rev-vdW-DF2 gives the band of the rock of CH3 bonded to C (mixed with the C-C stretch of CH3 bonded to C; 2 modes per cell) at the reacting site after the step O-H* + Ru(EtCp)(dmpd) → O-Ru(EtCp)* + Hdmpd (dmpd = 2,4-dimethylpentadienyl) on α-cristobalite SiO₂(101) surface with 4.9 single silanol groups per nm² (1.6 nm² cell) (remark: such values missed their lab check in r2SCAN+rVV10; the product may have lower forms) an intensity-weighted mean harmonic frequency of 1048 cm-1.
rev-vdW-DF2 predicts that the band of the C-H stretch of CH3 bonded to N (the lower in wavenumber of 2 such; one mode per cell) at the reacting site after the step SiMe3(NMe2) → SiMe3* + NMe2* on O/Ru(0001) at θ = 1/4 ML, hcp hollow sites, (2×2) (1.0 nm² cell) (remark: such values missed their lab check in r2SCAN+rVV10; the product may have lower forms) has a harmonic vibrational frequency of 2574 cm-1.
rev-vdW-DF2 predicts that the band of the antisymmetric C-H stretch of CH3 bonded to N (the higher in wavenumber of 2 such; 2 modes per cell) at the reacting site before the step N-Hf(NH2)(NMe2)2* + NH3 → N-Hf(NH2)2(NMe2)* + HNMe2 (earlier: Hf(NMe2)4 binds at N-H and loses NMe2 as HNMe2, then NH3 replaces the grafted group's NMe2 with NH2, releasing HNMe2) on β-Si3N4(0001) with 6.0 NH2 and 6.0 NH per nm² (1.5 nm² cell) (remark: such values missed their lab check in r2SCAN+rVV10) has an intensity-weighted mean harmonic frequency of 2987 cm-1.
r2SCAN+rVV10 gives the band of the bend of NH bonded to C and Si (mixed with the antisymmetric deformation of CH3 bonded to C; the higher in wavenumber of 2 such; one mode per cell) at the reacting site before the step O-H* + O-SiH2(NHtBu)* → (O)2SiH2* + tBuNH2 (earlier: SiH2(NHtBu)2 binds at O-H and loses NHtBu as tBuNH2) on a-InGaZnO₄ (6.9 OH/nm²) (1.2 nm² cell) (remark: such values missed their lab check in r2SCAN+rVV10; one small patch, and a learned potential made the glass) a harmonic vibrational frequency of 1437 cm-1.
DFT-r2SCAN gives a H–vacancy defect pair (Hᵢ–V_Hf) in HfO₂ (hafnium dioxide) (Pca2₁) (charge -1, C1 symmetry, local vibrational mode: the 3rd highest of 3, mainly a stretch of O-O) (remark: its lab check passed, but had no case like this) a harmonic frequency of 852 cm-1, a harmonic LVM frequency with the defect's ¹⁶O replaced by ¹⁸O of 826 cm-1 and an ω_harm (¹⁶O → ¹⁸O at an O 1.49 Å from the defect O) of 830 cm-1.
rev-vdW-DF2 predicts that the band of the Mo-O stretch of O bonded to Mo (one mode per cell) at the reacting site after the step Si-H* + MoOCl4 → Si-MoOCl3* + HCl on H-terminated Si(100)-(2×1) (one H per dimer atom) (1.2 nm² cell) (remark: the product may have lower forms) has a harmonic vibrational frequency of 981 cm-1.
HSE06 at r2SCAN's lattice gives S on N's site next to a vacancy of Ga in wurtzite GaN (P63mc) (charge -2, Cs symmetry, local vibrational mode: the highest of 4, mainly a stretch of Ga-S, in a phonon gap) (remark: its lab check passed, but had no case like this) a harmonic frequency of 401 cm-1.